Computed values

harmonic transition-state theory on rev-vdW-DF2 predicts that the reaction Mo(C6H6)* + O* → Mo(cyclo[CCHCHCHCHCH])* + OH* on Mo(111) (remark: this method missed its lab check on barriers) has a base-10 logarithm of the per-site forward rate constant in s⁻¹ at 200 °C and unit coverages of 0.8, a base-10 logarithm of the per-site forward rate constant in s⁻¹ at 300 °C and unit coverages of 2.8, a base-10 logarithm of the per-site forward rate constant in s⁻¹ at 400 °C and unit coverages of 4.2 and a log₁₀(k_−1/s⁻¹), reverse step, per site with θ = 1 for each reacting adsorbate, T = 300 °C of 6.7.

r²SCAN+rVV10 gives Sc single atom on suspended monolayer h-BN with a single V_N defect (where the adatom comes to rest from above, 2D periodic sheet model with 71 atoms) an absolute HOMO level on the vacuum scale, atom side of -3.58 eV and a lowest unoccupied molecular orbital (LUMO) energy with respect to the vacuum on the atom's side of the sheet of -2.29 eV.

harmonic transition-state theory on RPBE//rev-vdW-DF2 predicts that N-N bond scission in adsorbed N2 to give 2 N* on Ru(0001) precovered by 11.8 O nm⁻² (supercell area of 1.02 nm²) (remark: the reactant is unbound in this method, so this means little) has a log10 of the forward rate coefficient in s⁻¹ at 200 °C of -24.5, a log10 of the forward rate coefficient in s⁻¹ at 300 °C of -18.2 and a log10 of the forward rate coefficient in s⁻¹ at 400 °C of -13.8.

r²SCAN with half a core hole predicts that an O atom (neighbours Ga at 1.80 Å (which has 4 O), Zn at 1.91 Å (4 O), In at 2.18 Å (5 O)) in amorphous InGaZnO4 (defect-free, quenched sample 1, 1 eV broadening, energy scale calibrated to ZnO's measured peak) (remark: such values missed their lab check; a learned potential made the glass) has a leading-edge position of the O K-edge XAS at σ_abs = 0.25 Mb of 531.88 eV, a normalized first moment of the O K-edge XAS spectrum over 528–548 eV of 538.96 eV, an O K-edge NEXAFS peak position (1st of 2) of 535.2 eV and an O K-edge XAS peak position (peak 2 of 2) of 545.6 eV.

r²SCAN+rVV10//rev-vdW-DF2 predicts that adsorbed Si2Cl6 on the silicon-terminated (210) surface of TiSi (indexed with b < c < a) (remark: the same calculation in rev-vdW-DF2 missed its lab check) has an energy of adsorption (negative = exothermic) of -0.99 eV and a reaction energy to form it from the gases HCl, SiH4 and H2 of -5.90 eV.

ωB97M-V/C-PCM//B3LYP-D4 with no outer waters gives [Ge(OH)4](aq) + C6H8O7(aq) = [Ge(C6H6O7)(OH)2(H2O)](aq) + H2O (ligand, in any protonation state: citrate) (remark: not checked against measurements, and ωB97M-V/SMD's mean absolute error on binding constants is 8.1 log units) a decimal logarithm of the equilibrium constant K at 25 °C of -2.6.

DFT (PBEsol) predicts that antipolar orthorhombic Pbca Hf0.5Zr0.5O2 with a silicon cation fraction of 9.38% (cell and ions relaxed to zero stress, single Zr15Hf14Si3O64 SQS cell) (remark: not checked against measurements) has a minimum pseudocubic lattice parameter of 4.982 Å, an intermediate pseudocubic lattice parameter of 5.065 Å and a maximum pseudocubic lattice parameter of 5.177 Å.

PBE0-D3(BJ)/SMD//B3LYP-D4 with no outer waters predicts that the aqueous conversion of [CoCl4(OH)]²⁻ (trigonal bipyramidal, quintet) to [CoCl4(OH)(H2O)]²⁻ (octahedral, singlet) (H₂O(l) used to balance the equation) (remark: not checked against measurements) has a standard Gibbs energy change (ΔG°, 25 °C) of 78.2 kJ mol⁻¹.

HSE06 on r²SCAN geometries gives an O atom (neighbours Ga at 1.93 Å (which has 6 O), Ga at 1.97 Å (5 O), Ga at 2.20 Å (4 O), In at 2.21 Å (6 O); 3.07 Å from the defect) at an O vacancy holding one H (charge 0; as H on metal; the missing O was bonded to 2 In and 1 Ga; nearest metals In at 1.8 Å, Ga at 1.9 Å, In at 2.4 Å, Ga at 3.2 Å and Ga at 3.3 Å) in In-Ga-O in the amorphous phase (In:Ga at. ratio 1:2) (remark: a learned potential made the glass; it may ionize in a larger cell; this form is never the stable one in HSE06) a spin-up minus spin-down s-electron count in the atomic PAW sphere of 0.005 electrons and a p component of the local spin magnetization in the PAW sphere of 0.043 electrons.

scalar-relativistic r²SCAN gives an isolated pair of neutral Se and Rb atoms (lowest electronic state found, spin-unrestricted) a total spin squared ⟨S²⟩ at an interatomic distance of 2.2 Å of 0.76 and a total spin squared ⟨S²⟩ at an interatomic distance of 2.4 Å of 0.76.

HISS predicts that a defect pair of aluminum on the hafnium site and an interstitial hydrogen atom in monoclinic HfO2 (total magnetization (μB): 1 for q = -1, 0 for q = -2, metastable minimum for q = -1) (remark: one charge is never the lowest (negative U); it has rearranged away from the named sites; the host also self-traps holes; such values missed their lab check) has a photon energy of vertical emission on hole capture at charge -2, if radiative of 1.51 eV and an optical ionization energy (vertical) for hole detrapping from charge -1 of 5.47 eV.

rev-vdW-DF2//r²SCAN+rVV10 predicts that the reaction Cl* + H* → HCl(g) (recombinative desorption) at two neighbouring top atoms (Si-Cl and Ge-H) on Si(111) surface with all other surface sites capped by H (1.15 nm² supercell) (remark: r2SCAN+rVV10 missed its lab check on barriers; a state with two lone dangling bonds may have a lower, spin-polarized form; the saddle may be that of another motion) has a reaction barrier of 2.39 eV, an activation energy of the reverse reaction starting from the adsorbed products of 0.04 eV and an E_a,overall incl. desorption (largest energy increase from any state to a later one) of 2.86 eV.

HSE06 hybrid DFT gives a defect pair of silicon on the zinc site and a zinc vacancy in ZnO (charge +2, spin 1, about Cs symmetry, nucleus: O with 3 Zn at 1.88 to 1.92 Å, 3.44 Å from the atom with the most spin) a principal component of A(¹⁷O) with the smallest absolute value of -0.90 MHz, a ¹⁷O HFC principal value A_ii (second largest in magnitude) of -1.79 MHz, a ¹⁷O principal hyperfine coupling constant (largest in magnitude) of -11.3 MHz and a core-polarization contribution to the ¹⁷O isotropic hyperfine coupling constant of 3.12 MHz.

harmonic transition-state theory on RPBE//rev-vdW-DF2 gives the reaction Ta(N(CH3)2)2(NH)* → Ta(N(CH3)2)2* + NH* on N-terminated ε-TaN(10-11) (remark: the saddle has no imaginary mode on a rigid slab; the barrier may be too low, as DFT didn't follow the whole path) a log10 of the forward rate coefficient in s⁻¹ at 200 °C of 0.0, a log10 of the forward rate coefficient in s⁻¹ at 300 °C of 2.3, a log10 of the forward rate coefficient in s⁻¹ at 400 °C of 3.9 and a log₁₀(k_−1/s⁻¹), reverse step, per site with θ = 1 for each reacting adsorbate, T = 300 °C of 5.5.

optB88-vdW//r²SCAN+rVV10 gives the reaction OctPO3H2 → C8H18O3P* + H* (by O-H scission; OctPO3H2 = octylphosphonic acid) on bare Cu(111) (1.48 nm² cell) (remark: r2SCAN+rVV10 missed its lab check on barriers; crowded by its periodic images) an activation barrier from the adsorbed state of 0.79 eV and a saddle-point energy relative to the isolated reactants of -0.90 eV.

r²SCAN+rVV10 predicts that the reaction BH3(g) → BH2* + H* (dissociative adsorption) at the two atoms of one dimer (bare Ge and bare Ge) on 2×1-reconstructed clean Ge(001) surface at −1.5% biaxial in-plane strain (2.48 nm² supercell) (remark: not checked against measurements) has an adsorption energy before reaction (negative if bound) of -1.46 eV.